DFT results

formula & symmetry & case & method & remark & result \\
\hline
Ti3Ba4O10 & #42 & native O interstitial & HSE06 & further charges may be stable & (+2/0) level relative to the valence band maximum 0.36 eV; (+2/0) level's depth below the conduction band minimum 3.49 eV; (0/-2) level relative to the valence band maximum 2.34 eV; (0/-2) level's depth below the conduction band minimum 1.50 eV \\
(103)-oriented CoCu2Sr2O2Se2 surface & #139 & SrCu-terminated, with OSe2 beneath, from the bulk band edges & r2SCAN & - & E_vac − E_CBM 1.95 eV \\
D022 Pd3Nb & - & neutral Pd vacancy defect, Wyck. 2b, frac. coords. 0 0 0.5, Pd-rich environment & r2SCAN & - & formation enthalpy 1.87 eV \\
Cr3Al4 & I4/mmm & (103) surface, ending in Al over Cr & r2SCAN & - & work function 4.25 eV \\
Mo0.5Ta0.5Se2 & #194 & randomly mixed alloy & r2SCAN+rVV10 & - & average Mo–Se nearest-neighbor distance 2.55 angstrom; average Ta–Se nearest-neighbor distance 2.58 angstrom \\
zinc-blende GaSb & - & migration of the Ag interstitial, +1 charge state & RPA+ on HSE06's orbitals & - & three-dimensional diffusion barrier 0.25 eV \\
AsPO4 & #11 & - & HSE06 & - & computed monolayer bandgap Eg 6.42 eV \\
Zn4B6O13 & #217 & Si atom occupying a B lattice site & r2SCAN with HSE06 band edges & - & number of unpaired electrons (q = +1) 0.00; number of unpaired electrons (q = 0) 1; number of unpaired electrons (q = -1) 0.00 \\